Computed values

Formula  System  Method  Remark  Result
(111)-oriented germanium in which every top surface atom carries one H atom  etch step (*Ge)GeI3 → *GeI + GeI2(g) (GeI2 leaving), 1.25 nm² cell  HSE06-D3(BJ)//r2SCAN+rVV10  its k-points omit Γ, so the gap may be too wide  calculated initial thin-slab band gap including surface states 1.57 eV; energy of the highest occupied state of the initial slab, referenced to vacuum -5.37 eV; pre-reaction lowest unoccupied energy level of the slab with respect to vacuum -3.80 eV; calculated electronic gap of the thin product slab (surface states included, no gas-phase products present) 1.82 eV; top of the slab's occupied states relative to vacuum at the end of the step, with any evolved gas removed -5.12 eV; vacuum-referenced energy of the slab's lowest unoccupied state after reaction and desorption of any volatile product -3.31 eV
(100) face of silicon in the 2×1 reconstruction, with each dimer passivated by one NH₂ and one H and NH₂ confined to one side of the row  etch step (*Si)2(*SiH)Si(NH2) + HF(g) + HF(g) → (*Si)2SiF(NH2) + *SiH2 + HF(g) (HF breaking the Si-Si dimer bond, with a second HF as the proton's relay), 1.18 nm² cell  HSE06-D3(BJ)//r2SCAN+rVV10  its k-points omit Γ, so the gap may be too wide  calculated initial thin-slab band gap including surface states 1.96 eV; energy of the highest occupied state of the initial slab, referenced to vacuum -4.84 eV; pre-reaction lowest unoccupied energy level of the slab with respect to vacuum -2.87 eV; calculated electronic gap of the thin product slab (surface states included, no gas-phase products present) 2.06 eV; top of the slab's occupied states relative to vacuum at the end of the step, with any evolved gas removed -4.84 eV; vacuum-referenced energy of the slab's lowest unoccupied state after reaction and desorption of any volatile product -2.77 eV
amorphous SiO₂ with 4.1 × 10¹⁴ Si-CH₃ groups/cm²  etch step (*O)3Si(CH3) + HF(g) → (*O)2SiF(CH3) + *OH (HF breaking the Si-O back bond), at the Si that starts bonded to O at 1.62, O at 1.64, O at 1.67 and C at 1.85 Å, whose 1.62 Å bond breaks, 1.45 nm² cell  HSE06-D3(BJ)//r2SCAN+rVV10  one patch of a glass that a learned potential made; one site of one small amorphous model  calculated initial thin-slab band gap including surface states 6.96 eV; energy of the highest occupied state of the initial slab, referenced to vacuum -7.94 eV; pre-reaction lowest unoccupied energy level of the slab with respect to vacuum -0.98 eV; calculated thin-slab energy gap at the reaction saddle point, taking surface states into account 7.30 eV
a-Si₃N₄ slab carrying 4.3 F and 4.3 NH per nm² of surface  etch step (*N)SiF3 + F2(g) → *NF + SiF4(g) (F2 breaking the last Si-N back bond; once the site has reacted with 2 HF), at the Si that starts bonded to F at 1.57, F at 1.58, F at 1.58 and N at 1.67 Å, whose 1.67 Å bond breaks, 1.16 nm² cell  HSE06-D3(BJ)//r2SCAN+rVV10  one patch of a glass that a learned potential made; one site of one small amorphous model; the surface is metastable, as it has a lower form  calculated initial thin-slab band gap including surface states 5.09 eV; energy of the highest occupied state of the initial slab, referenced to vacuum -6.86 eV; pre-reaction lowest unoccupied energy level of the slab with respect to vacuum -1.77 eV
Si₀.₅Ge₀.₅(100) with Si–OH and Ge–H on every dimer, alternating between the two sides of the row  etch step (*Ge)2(*GeH)Si(OH) + HBr(g) → (*Ge)2(*GeH)SiBr + H2O(g) (HBr replacing OH), at the Si that starts bonded to O at 1.66, Ge at 2.39, Ge at 2.39 and Ge at 2.46 Å, whose 1.66 Å bond breaks, 1.22 nm² cell  r2SCAN+rVV10  its k-points omit Γ, so the gap may be too wide; one random arrangement of the alloy  calculated initial thin-slab band gap including surface states 1.49 eV; calculated thin-slab energy gap at the reaction saddle point, taking surface states into account 1.49 eV; calculated electronic gap of the thin product slab (surface states included, no gas-phase products present) 1.51 eV
fluorinated β-Ga2O3(010), with 2.9 terminal F and 8.7 bridging F per nm²  etch step HF(g) → F (on 1 Ga) + H (on 1 O) (HF splitting its H-F bond, starting over Ga and O), 1.37 nm² cell  HSE06-D3(BJ)//r2SCAN+rVV10  the surface is metastable, as it has a lower form  calculated initial thin-slab band gap including surface states 4.51 eV; energy of the highest occupied state of the initial slab, referenced to vacuum -9.85 eV; pre-reaction lowest unoccupied energy level of the slab with respect to vacuum -5.34 eV; calculated thin-slab energy gap at the reaction saddle point, taking surface states into account 4.51 eV; calculated Eg of the thin slab with adsorbed products, surface states included 4.48 eV
4H-SiC(0001) with a single hydrogen atom chemisorbed on each first-layer Si atom  etch step (*C)3SiH + CF3(g) → (*C)3Si• + CHF3(g) (CF3• taking H), 0.98 nm² cell  HSE06-D3(BJ)//r2SCAN+rVV10  on the hexagonally stacked one of this polytype's two terraces  calculated initial thin-slab band gap including surface states 3.44 eV; energy of the highest occupied state of the initial slab, referenced to vacuum -6.51 eV; pre-reaction lowest unoccupied energy level of the slab with respect to vacuum -3.07 eV; calculated thin-slab energy gap at the reaction saddle point, taking surface states into account 2.72 eV; calculated electronic gap of the thin product slab (surface states included, no gas-phase products present) 2.20 eV; top of the slab's occupied states relative to vacuum at the end of the step, with any evolved gas removed -5.62 eV